DFT results

Q: What does r2SCAN+rVV10//rev-vdW-DF2 give for MoO2(NH) adsorbed on the Mo/N-terminated (001) surface of β-Mo2N (remark: the same calculation in rev-vdW-DF2 missed its lab check)?
A: The formation energy ΔE_f with respect to solid molybdenum and gaseous NH3, H2O and H2 is -2.55 eV.

Q: What does DFT-r2SCAN give for an O atom (bonded to 2 In and 2 Zn; 3.68 Å from the defect) at an O vacancy (charge 0; the missing O was bonded to 1 Ga and 2 Zn; nearest metals Ga at 1.6 Å, Zn at 1.7 Å, Zn at 1.8 Å, In at 3.0 Å and Ga at 3.4 Å) in amorphous phase of In-Ga-Zn-O with 5:1:3 cation stoichiometry (remark: such values missed their lab check; a learned potential made the glass; the sign means little, as η is near 1)?
A: The C_Q(¹⁷O) is -3.88 MHz and the EFG asymmetry parameter η is 0.93.

Task: estimate the ωB97M-V/SMD//B3LYP-D4 result for the second transition state in the aqueous cleavage of the Si-N bond of Si(NH2)2F-NHSiH3 (a cluster model of silicon nitride) by water (4 further explicit waters, in pure water, associative path; at this point: H transfer).
Answer: WBI(Si–N_leaving) 0.76, IAO-derived charge of the silicon center 1.80 e and intrinsic atomic orbital (IAO) charge of the departing nitrogen -1.19 e

Q: What does r2SCAN+rVV10//rev-vdW-DF2 give for the reaction Zr(N(CH3)2)2* → Zr(CH3NCH2)(N(CH3)2)* + H* on Si-terminated ZrSi2(021) (axes c < a < b) (remark: the same calculation in rev-vdW-DF2 missed its lab check; the barrier may be too low, as DFT didn't follow the whole path)?
A: The forward activation barrier from the adsorbed reactant is 1.06 eV.

Q: What does DFT-r2SCAN give for O at an interstitial site in a-InGaZnO4 (at a site where it rests at charge 0 as a peroxide ion, with O bonded to In at 2.22 Å, and O bonded to Ga at 1.92 Å, Ga at 2.08 Å, In at 2.39 Å) (remark: a learned potential made the glass; not checked against measurements, and a related check on crystals missed; the RPA puts such levels lower in energy; one site in one model; includes a lasting rearrangement of the glass)?
A: The (0/2−) thermodynamic transition level below the conduction band edge is 1.06 eV.

Task: estimate the DFT-PBEsol result for TiO2 in its rutile form ((100) film strained 25% of the way to the lattice of MoO2, space group C2, the ideal rutile cell's axes) (remark: the same calculation in PBEsol on the r2SCAN+rVV10 structure missed its lab check; its symmetry isn't settled).
Answer: a-axis high-frequency permittivity ε_∞ 7.11, high-frequency dielectric constant along b 7.22 and optical permittivity ε_∞ along c 8.78

Q: What does DFT-PBEsol give for randomly placed Ti vacancies in TiAl (titanium aluminide) in P4/mmm (Ti-site fraction 6%, overall site fraction 2.9/100)?
A: The minimum interatomic distance r_min for Ti-Ti pairs is 2.74 Å, the shortest Ti–Al distance is 2.73 Å and the minimum interatomic distance r_min for Al-Al pairs is 2.73 Å.

Q: What does r2SCAN+rVV10 give for the etch step (*Si)2(*SiH)SiH + HCl(g) → (*Si)2(*SiH)SiCl + H2(g) (HCl replacing H) on Si(100) 2×1 with both atoms of every dimer bearing one H (periodic surface cell, 1.18 nm² in area)?
A: The ΔZPE of activation from the adsorbed state is -0.03 eV, the ΔZPE of the transition state relative to the separated reactants is 0.00 eV, the ZPE correction to the adsorption energy before reaction is 0.03 eV and the reaction ZPE change, ΔZPE_rxn (separated products minus separated reactants) is -0.08 eV.

Q: What does ωB97M-V//PBE0-D3(BJ) give for the gas-phase reaction AsH2(OH) → AsH2 + OH (remark: not checked against measurements)?
A: The bond dissociation enthalpy (BDE) at 298 K is 319.3 kJ/mol, the reaction Gibbs energy, Δ_rG, at T = 298 K and p = 1 bar is 276 kJ/mol, the reaction Gibbs energy, Δ_rG, at T = 500 K and p = 1 bar is 246 kJ/mol and the reaction Gibbs energy, Δ_rG, at T = 700 K and p = 1 bar is 216 kJ/mol.

Q: What does DFT (LDA) give for wurtzite AlN with Sc on 33.3% of the cation sites ((0001) film at -2% biaxial strain, one quasi-random Al32Sc16N48 cell, single domain) (remark: not checked against measurements)?
A: The d33,eff of a clamped film along the film normal is 8.30 pm/V.

Q: What does RPBE on rescaled rev-vdW-DF2 geometries give for outward migration of atomic hydrogen at the aluminum-terminated (110) surface of Al3Ta (H_sub → H_ads between lowest-energy sites, starting depth ≤ 2.15 Å, weakest-bound of 7 adatoms per cell (10.0 nm⁻²), the rest coadsorbed) (remark: not checked against measurements)?
A: The overall barrier height excluding zero-point energy is 0.22 eV.

Q: What does B3LYP-D4/C-PCM give for the second transition state in the aqueous cleavage of the B-F bond of [B(OH)2F-F]⁻ by water (3 further explicit waters, in pure water, dissociative path; at this point: B-O forms)?
A: The B-F bond distance (bond to the leaving group) is 3.423 Å, the modulus of the imaginary frequency ω_i is 238 cm-1, the length of the forming B–O bond is 1.973 Å and the angle θ between the incipient bond and the bond to the leaving group (LG) is 86 °.

Q: What does DFT-PBEsol give for Co substituting for Si at the coincidence interface of Si-terminated CoSi2(111) with Si-terminated 3C-SiC(111) (one antisite atom per 1.10 nm², matched at 9:13 surface cells, rotated by 13.9°, SiC strained by 1.5% and 1.5%) (remark: the same calculation in r2SCAN missed its lab check; an idealized interface, with no sites tried inside the SiC)?
A: The ΔW_sep per antisite (Rice–Wang), antisite on the CoSi2 fracture surface, negative if embrittling is -1.13 eV.

Task: estimate the DFT-HSE06 result for F on O's site in amorphous In-Zn oxide (In:Zn = 1:1) (at an O site originally bonded to Zn at 1.87 Å, Zn at 1.95 Å, In at 2.03 Å) (remark: a learned potential made the glass; not checked against measurements; one site in one model).
Answer: energy change on filling the oxygen vacancy from ½F2 (charge 0 before and +1 after, Fermi level at the conduction band edge, negative if favourable) -3.84 eV and energy change on filling the oxygen vacancy from ½F2 (charge +2 before and +1 after, Fermi level at the conduction band edge, negative if favourable) -4.02 eV

Q: What does ωB97X-D3(BJ) give for gaseous SiCl2(NMe3) (name: dichloro(trimethylamine)silicon)?
A: The r(Si-Cl) (center to ligand) is 2.137 Å, the internuclear separation R(Si–N) is 2.056 Å, the Cl–Si–Cl angle is 99 ° and the θ(Cl–Si–N) is 94 °.

Task: estimate the RPBE on r2SCAN+rVV10 geometries result for (0001)-oriented wurtzite AlN between short-circuited titanium-terminated TiN(111) electrodes (16-cation-layer monodomain film, abrupt interfaces, NaCl-type TiN strained to match) (remark: the same calculation in HSE06 missed its lab check; sensitive to spin).
Answer: Φ_n (P pointing away from the interface) 1.85 eV, electron barrier height for polarization directed toward the interface 2.18 eV, Schottky barrier for holes Φ_Bp (P away from the contact) 2.50 eV and depth of the valence-band maximum below the electrode Fermi level (P toward the interface) 2.17 eV